{"compound": "reaction Ti(N(CH3)2)3(Cp)* → Ti(N(CH3)2)2(Cp)* + N(CH3)2* on Si-terminated C54-TiSi2(111) precovered with 7.7 CH3 per nm²", "system": "cell cross-section 1.82 nm^2", "method": "RPBE//rev-vdW-DF2", "remark": "the barrier may be too high, as the path starts above the reactants' lowest state; the surface itself rearranges; the layer rearranges into a higher form than its reference, and a lower one may exist", "transition-state energy referenced to the vapor-phase reactant [eV]": 3.92}
{"compound": "InP", "space_group": "F-43m, no. 216", "system": "ordered alloy with Si substituting for 1 of 8 In atoms, neutral In7SiP8 supercell, space group F-43m, (111)[11-2] shear, all other stress components relaxed", "method": "r2SCAN", "Cauchy shear stress at 38.5% shear strain [GPa]": 3.62, "Cauchy shear stress at 39.4% shear strain [GPa]": 3.61}
{"compound": "alpha-Al2O3", "space_group": "R-3c, no. 167", "system": "W in an interstitial position, overall spin moment 0 μB when the defect charge is +6, 1 μB when it is +5, metastable arrangement when it is +5", "method": "HSE06", "remark": "the same atoms are lower as another defect; one charge is never the lowest (negative U); an unsure charge correction; such values missed their lab check", "PL band width W(0 K) for electron capture by the +6 state [eV]": 0.75}
{"compound": "aqueous reaction HF + C6H5F3Si (SMILES F[Si](F)(F)c1ccccc1) → SiF4 + C6H6 (SMILES c1ccccc1)", "system": "purely implicit solvation in pure water, undissociated molecules at 1 M", "method": "r2SCAN-D4/SMD//B3LYP-D4", "remark": "checked against only a few measurements; the continuum hydrates HF too weakly", "ΔG at 25 °C [kJ mol⁻¹]": -117.7}
{"compound": "TiN", "space_group": "Fm-3m, no. 225", "system": "Ni_Ti at the (111) CTB with a cation twin plane", "method": "r2SCAN", "magnetic moment of Ni far from the fault [Bohr magnetons]": 1.45}
{"compound": "low quartz (SiO2)", "system": "vacancy-S pair (V_O–S_O), charge +1, spin 1/2, about C1 symmetry, nucleus: O with 2 Si at 1.61 Å, 1.61 Å from the atom with the most spin", "method": "r2SCAN on HSE06 geometries", "remark": "this charge is never the stable one", "e²qQ/h for ¹⁷O [MHz]": -5.09, "spin density integrated over the atom's Voronoi cell [electrons]": 0.052}
{"compound": "AlSb (F-43m) with Mg on 6.25% of the Al sites (1.1×10²¹ cm⁻³)", "system": "periodic array of neutral dopants, at the undoped r2SCAN+rVV10 lattice, no spin-orbit coupling", "method": "LAK on r2SCAN geometries", "remark": "not checked against measurements", "valence band maximum minus Fermi energy for the pristine crystal with an equal number of holes in the rigid-band picture [eV]": 0.281, "density of states at E_F with the host bands unperturbed and E_F shifted to give the same hole concentration [per eV per cm³]": 6.1e+21}
{"compound": "periclase (MgO)", "system": "N-Ga pair (N_O–Ga_Mg), charge +1, spin 1/2, about C2v symmetry, nucleus: O with 6 Mg at 2.08 to 2.11 Å, 3.04 Å from the atom with the most spin, mean of 4 alike", "method": "HSE06", "oxygen-17 hyperfine interaction tensor eigenvalue closest to zero [MHz]": 0.98, "¹⁷O HFC principal value A_ii (second largest in magnitude) [MHz]": 1.01, "largest-magnitude principal value of the ¹⁷O hyperfine tensor [MHz]": -3.22, "A_iso^core(¹⁷O) [MHz]": 0.91}
{"compound": "Pb solute at the Σ9(114)[1-10] STGB in bcc Mo", "system": "Mo-site substitution at the loosest site, GB area per solute 0.84 nm²", "method": "r2SCAN", "remark": "this method missed its lab check", "solute binding energy relative to a substitutional site in bulk Mo, negative if bound [eV]": -1.90}
{"compound": "gas-phase reaction WO2Cl2 + CH3CH2OH → WO2(CH3CH2O)Cl + HCl", "method": "ωB97X-D3(BJ)", "entropy of activation at 298 K and 1 bar (singlet pathway, from separated reactants) [J/(mol K)]": -171.3, "ΔZPVE from the separated reactants to the singlet TS [kJ mol⁻¹]": -9.1}
{"compound": "the reaction Rh(EtCp)(chd)(g) + 2 chd(g) → Rh(s) + 3 C6H6(g) + 7/2 C2H2(g) + 4 H2(g)", "system": "chd: 1,3-cyclohexadiene", "method": "ωB97M-V with measured sublimation enthalpies", "remark": "this method missed its lab check", "reaction enthalpy at 298 K [eV]": 6.68}
{"compound": "Si(111) bearing one H on each top Si atom, 5.2 per nm² of these then exchanged for F", "system": "one impact of a neutral 50 eV Ar atom, θ = 0° from the surface normal, impact parameter b = 1.28 Å (F, height 1.6 Å) and 1.25 Å (Si, depth 0.1 Å), T_slab = 0 K, depth = 0 at the topmost host atom, negative above", "method": "r2SCAN molecular dynamics", "remark": "one trajectory, not a mean", "kinetic energy of the impinging particle at a simulation time of 27.3 fs [eV]": 34.71, "kinetic energy of the impinging particle at a simulation time of 32.3 fs [eV]": 30.95, "kinetic energy of the impinging particle at a simulation time of 60.4 fs [eV]": 11.93, "kinetic energy of the impinging particle at a simulation time of 130.7 fs [eV]": 1.56, "kinetic energy of the impinging particle at a simulation time of 351.2 fs [eV]": 0.25, "kinetic energy of the impinging particle at a simulation time of 553.8 fs [eV]": 0.17}
{"compound": "Ti2AlN", "space_group": "P63/mmc, no. 194", "system": "vacancy-mediated migration of Rh, on the Al sublattice, in a pair with one Al vacancy", "method": "optB86b-vdW on r2SCAN geometries", "remark": "the same calculation in r2SCAN missed its lab check", "activation energy of diffusion at a fixed vacancy concentration [eV]": 0.84}
{"compound": "clean Co(0001)", "system": "surface Co atom (bonded to H and 9 Co; level with the adsorbate-free surface's top heavy atom; one of 3 alike) beside the adsorbed product of the step SiHMe3 → SiMe3* + H*, adsorbate coverage of 1.19 per nm²", "method": "r2SCAN ΔSCF on r2SCAN+rVV10 geometries", "remark": "its lab check passed, but had no case like this; the product may have lower forms; about the mean of a spin-split line", "Co 2p3/2 BE shift from the substrate signal [eV]": -0.08, "Co 2p3/2 CLS in the initial-state approximation, relative to the substrate peak [eV]": -0.11, "core-hole screening contribution to the Co 2p3/2 BE shift relative to the substrate signal [eV]": 0.03}
{"compound": "(0001) face of β-Si3N4 bearing 6.0 NH2 and 6.0 NH per 100 Å²", "system": "reaction N-Zr(C5H5)(NMe2)2* + N2H4 → N-Zr(C5H5)(NMe2)(NHNH2)* + HNMe2 (co-reactant's ligand exchange; following N-H* + ZrCp(NMe2)3 → N-Zr(C5H5)(NMe2)2* + HNMe2; the grafted Zr is bonded to one NH of the surface), slab area 1.50 nm² per cell", "method": "HSE06-D3(BJ)//r2SCAN+rVV10 with a ωB97M-V cluster correction", "remark": "not checked against measurements", "reactant adsorption energy (negative if bound) [eV]": -0.49, "ΔE_rxn (separated reactants → separated products) [eV]": 0.05, "ΔE_rxn from separated reactants to products still adsorbed on the surface [eV]": -0.11, "ΔE_des (gaseous product) [eV]": 0.16}
{"compound": "conversion of adsorbed Ru(acac)3 into adsorbed Ru(CH3C(O)CHC(CH2)O)(acac)2 plus adsorbed H on Ru(10-15) covered beforehand with 1.2 acac per nm²", "system": "1.69 nm² cell, acac: acetylacetonate", "method": "harmonic transition-state theory on RPBE//rev-vdW-DF2", "remark": "may be too fast, as any rise to the separated fragments isn't counted; the reactant is unbound in this method, so this means little", "200 °C forward rate constant, log10(k/s⁻¹)": 9.5, "300 °C forward rate constant, log10(k/s⁻¹)": 10.1, "400 °C forward rate constant, log10(k/s⁻¹)": 10.5}
{"compound": "a-InGaZnO4 (6.9 OH/nm²)", "system": "reaction O-H* + ZrCp(NMe2)3 → O-Zr(C5H5)(NMe2)2* + HNMe2 (first ligand exchange), slab area 1.16 nm² per cell", "method": "HSE06-D3(BJ)//r2SCAN+rVV10", "remark": "r2SCAN+rVV10 missed its lab check on barriers; a barrierless path may exist; a higher saddle may lie on the way; one patch of a glass that a learned potential made", "reaction barrier with respect to the adsorbed initial state [eV]": 1.22, "TS energy relative to isolated reactants [eV]": -1.33, "backward activation energy from the adsorbed product complex [eV]": 0.70, "overall energy barrier including desorption (largest rise from any state to a subsequent one) [eV]": 1.22}
{"compound": "HCO* → CH* + O* on Al/Cu-terminated θ-CuAl2(101)", "method": "optB88-vdW//rev-vdW-DF2", "remark": "not checked against measurements; the surface itself rearranges", "Δ_rE for separately adsorbed species [eV]": -1.66}
{"compound": "single Na_ad on clean NiSi(010) (standard Pnma setting, b shorter than a and c)", "method": "RPBE", "remark": "the same calculation in r2SCAN+rVV10 missed its lab check on metal adatoms; the thin slab distorts; the surface is metastable, as it has a lower form", "adatom adsorption energy E_ads (gas-phase atom as zero, negative if bound) [eV]": -1.967}
{"compound": "amorphous In2O3", "system": "In atom (bonded to 5 O at 2.07 to 2.20 Å), defect-free, quenched sample 5", "method": "r2SCAN", "remark": "such values missed their lab check, which had only other elements; a learned potential made the glass", "¹¹⁵In nuclear quadrupole coupling constant (C_Q) [MHz]": 183, "η_Q": 0.30}
{"compound": "Pca2_1 Hf0.5Zr0.5O2 (111) slab in vacuum (5 cation layers)", "system": "polar axis c, Hf and Zr in alternate planes, with 1 × (O replaced by N on the positive face and H⁺ added on the negative face) per 45 Å² cell", "method": "r2SCAN+rVV10", "remark": "not checked against measurements", "ΔE_rxn per surface charge pair for bare slab + NH3 → modified slab + H2O [eV]": 0.586}
{"compound": "the reaction Hf(NH2)Br4* → Hf(HBr)(NH)Br3* on Hf/N-terminated HfN(100)", "method": "harmonic transition-state theory on RPBE//rev-vdW-DF2", "200 °C forward rate constant, log10(k/s⁻¹)": -3.1, "300 °C forward rate constant, log10(k/s⁻¹)": -0.1, "400 °C forward rate constant, log10(k/s⁻¹)": 2.1, "log10 of the reverse rate constant in s⁻¹ at 300 °C": 12.3}
{"compound": "the reaction MoBr2* + H* → MoBr* + HBr* on Mo/Si-terminated tetragonal MoSi2(110)", "method": "harmonic transition-state theory on optB88-vdW//rev-vdW-DF2", "remark": "the same calculation in rev-vdW-DF2 missed its lab check on barriers; no saddle, and the path may rise further", "log10(k_f/s⁻¹) at 200 °C, per site at unit coverages": -8.0, "log10(k_f/s⁻¹) at 300 °C, per site at unit coverages": -4.3, "log10(k_f/s⁻¹) at 400 °C, per site at unit coverages": -1.7, "log10 k_b (s⁻¹ per site, unit coverages) at 300 °C": 11.6}
{"compound": "Al", "space_group": "Fm-3m, no. 225", "system": "copper impurity atom on the (111) facet, vicinal (332) face without reconstruction, 13.1 Å terraces separated by close-packed B ledges (triangular microfacets), one Cu solute per 8.5 Å of ledge, replacing an outermost-layer Al atom at the centre of the terrace", "method": "PBEsol", "remark": "converged only to about 0.04 eV", "work-function shift Δφ with respect to the clean surface [eV]": 0.00}
{"compound": "EtSH adsorbed on 4H-SiC(000-1), with one H on each top C atom", "system": "coverage 1.02 per nm², intact", "method": "RPBE-D3//r2SCAN+rVV10", "remark": "not checked against measurements", "E_ad (negative values indicate attraction to the surface) [eV]": -0.37}
{"compound": "amorphous Si40O70 (SiOₓ, x = 1.75)", "system": "reaction Si-O + H2 → Si-H + H-O of one molecule with one Si-O bond, at one 1.65 Å bond picked for a low transition state, with the attacked Si bonded to 3 O and 1 Si, and the leaving O to 2 Si at an angle of 135° to the bond, with the molecule beside it, before it reacts", "method": "r2SCAN+rVV10", "remark": "the glass is a bond-switching model", "QTAIM charge of the attacked Si center [e]": 2.43, "QTAIM charge of the leaving O atom [e]": -1.64, "net atomic charge of the molecule's attacking H from Bader analysis [e]": -0.01, "net Bader charge on the transferring H [e]": 0.01}
{"compound": "BF3/hydroxylated wz-ZnO(0001) with a bridging OH coverage of 5.6 nm⁻²", "system": "non-dissociative adsorption, θ = 0.92 nm⁻²", "method": "ωB97M-V//r2SCAN+rVV10", "remark": "not checked against measurements; the slab has an unscreened polarization field; a bond of the surface opens", "E_ad (negative values indicate attraction to the surface) [eV]": -2.36}
{"compound": "transfer of a N(CH3)2 ligand from adsorbed Al(N(CH3)2)2(Cp) to the Al-terminated NiAl(100) surface, leaving Al(N(CH3)2)(Cp)*", "method": "optB88-vdW//rev-vdW-DF2", "remark": "the same calculation in rev-vdW-DF2 missed its lab check; an adsorbate's ring lies on the surface, and has nearly left its metal", "E_a from the adsorbed reactant [eV]": 0.86}
{"compound": "(210) surface of orthorhombic ZrO2 in space group Pbca (No. 61)", "system": "long axis along a, Δμ_H2O = -1.0 eV relative to an isolated molecule's energy at 0 K, lowest-energy termination", "method": "r2SCAN+rVV10", "remark": "not checked against measurements", "H2O coverage [H2O per nm²]": 8.1}
{"compound": "gaseous SiBr2I", "system": "name: dibromoiodosilyl radical", "method": "G0W0@ωB97X-D3(BJ)//ωB97X-D3(BJ)", "remark": "not checked against measurements", "electron binding energy of occupied level 7, numbered downward from the highest with degenerate levels taken together [eV]": 12.1, "electron binding energy of occupied level 8, numbered downward from the highest with degenerate levels taken together [eV]": 12.5, "electron binding energy of occupied level 9, numbered downward from the highest with degenerate levels taken together [eV]": 13.0, "electron binding energy of occupied level 10, numbered downward from the highest with degenerate levels taken together [eV]": 13.5, "electron binding energy of occupied level 11, numbered downward from the highest with degenerate levels taken together [eV]": 16.4, "electron binding energy of occupied level 12, numbered downward from the highest with degenerate levels taken together [eV]": 16.9}
{"compound": "isolated Mg adatom at the B-type step (triangular microfacet) on Hf(0001)", "method": "transition-state theory on r2SCAN+rVV10 with PBEsol's prefactor", "remark": "this method missed its lab check on barriers; the slab's magnetism may be an artefact", "hopping rate per path along the step edge, at its foot, at 25 °C [s⁻¹]": 1.4e+07, "hopping rate per path along the step edge, at its foot, at 100 °C [s⁻¹]": 1.6e+08, "hopping rate per path along the step edge, at its foot, at 250 °C [s⁻¹]": 2.7e+09, "hopping rate per path along the step edge, at its foot, at 400 °C [s⁻¹]": 1.3e+10}
{"compound": "InP (F-43m) with Hg on 6.25% of the In sites (1.2×10²¹ cm⁻³)", "system": "periodic array of neutral dopants, at the undoped r2SCAN+rVV10 lattice, no spin-orbit coupling", "method": "TASK on r2SCAN geometries", "remark": "the same calculation in HSE06 missed its lab check", "shift of the absorption onset to higher energy on adding as many holes to the rigid bands of the undoped host [eV]": 0.502, "rigid-band optical mass of the undoped host at the same hole density [m0]": 0.520, "unscreened Drude plasma frequency of the pure host with equivalent rigid-band hole doping [eV]": 1.80}